Computed values

Within r2SCAN+rVV10 with HSE06 band edges, AlB2-type YSi2(10-10)/SrO(100) (remark: this method failed a lab check: a barrier's change between two metals on one substrate) is found to have an electron injection barrier of 2.46 eV and a hole injection barrier of 2.31 eV.
Ni2Ge on top of Ge(111) was studied in r2SCAN with HSE06 band edges, where its electron injection barrier equals 0.527 eV and its hole injection barrier equals 0.126 eV.
V2AlC(0001)/LaTaO4(100), coincidence cell 2 was studied in r2SCAN+rVV10 with HSE06 band edges (remark: this method failed a lab check: a barrier's change between two metals on one substrate), where its electron injection barrier equals 0.121 eV and its hole injection barrier equals 4.88 eV.
Within r2SCAN with hybrid band edges, GaN with an a-Ga0.9Hf0.1O1.55 overlayer (remark: a learned potential made the glass; this method failed a lab check: barrier for electrons) is found to have a conduction band offset (CBO, barrier for electrons) of 0.558 eV.
Pbcn W2C(111) on P4/nmm Ba2OTe(001) was studied in r2SCAN+rVV10 with HSE06 band edges (remark: this method failed a lab check: a barrier's change between two metals on one substrate), where its electron injection barrier equals 0.297 eV and its hole injection barrier equals 2.12 eV.
Within r2SCAN+rVV10 with HSE06 band edges, Cmcm YSi(010) on Pnma SrCaGe(100) (remark: this method failed a lab check: a barrier's change between two metals on one substrate) is found to have an electron injection barrier of 0.134 eV and a hole injection barrier of 0.722 eV.
Pt(111)/MgPSe3(0001) was studied in r2SCAN+rVV10 with HSE06 band edges (remark: this method failed a lab check: a barrier's change between two metals on one substrate), where its electron injection barrier equals 1.68 eV and its hole injection barrier equals 1.32 eV.
Within r2SCAN+rVV10 with HSE06 band edges, TiN(100)/Rb2HgO2(001), coincidence cell 2 (remark: this method failed a lab check: a barrier's change between two metals on one substrate) is found to have an electron injection barrier of 0.193 eV and a hole injection barrier of 3.20 eV.
Im-3m Ta(110) on P63mc GaN(11-20), fit 2 was studied in r2SCAN+rVV10 with HSE06 band edges (remark: this method failed a lab check: a barrier's change between two metals on one substrate), where its electron injection barrier equals 0.670 eV and its hole injection barrier equals 2.53 eV.
Within r2SCAN+rVV10 with HSE06 band edges, I4/mcm Cr5B3(112) on Fdd2 Sr3As4(010) (remark: this method failed a lab check: a barrier's change between two metals on one substrate) is found to have an electron injection barrier of 0.779 eV and a hole injection barrier of 0.351 eV.
Nb2GaC(0001)/NaErS2(10-14) was studied in r2SCAN+rVV10 with HSE06 band edges (remark: this method failed a lab check: a barrier's change between two metals on one substrate; 4f levels left out), where its electron injection barrier equals 0.295 eV and its hole injection barrier equals 2.84 eV.
Within r2SCAN+rVV10 with HSE06 band edges, Im-3m V(110) on F-43m AlSb(110) (remark: this method failed a lab check: a barrier's change between two metals on one substrate) is found to have an electron injection barrier of 0.735 eV and a hole injection barrier of 0.819 eV.
Within r2SCAN+rVV10 with HSE06 band edges, Im-3m Ta(110) on P42/nmc ZrO2(101), fit 2 (remark: this method failed a lab check: a barrier's change between two metals on one substrate) is found to have an electron injection barrier of 1.44 eV and a hole injection barrier of 4.25 eV.
ScAl3(110)/CoCr2O4(110), coincidence cell 2 was studied in r2SCAN+rVV10 with HSE06 band edges (remark: this method failed a lab check: a barrier's change between two metals on one substrate), where its electron injection barrier equals 1.54 eV and its hole injection barrier equals 2.31 eV.
GaN with an a-Hf0.6Si0.4O2 overlayer was studied in r2SCAN with hybrid band edges (remark: a learned potential made the glass; this method failed a lab check: barrier for electrons), where its conduction band offset (CBO, barrier for electrons) equals 2.91 eV.
Within r2SCAN+rVV10 with HSE06 band edges, Ccce AuSn4(110) on F-43m BeS(110) (remark: this method failed a lab check: a barrier's change between two metals on one substrate) is found to have an electron injection barrier of 1.43 eV and a hole injection barrier of 2.65 eV.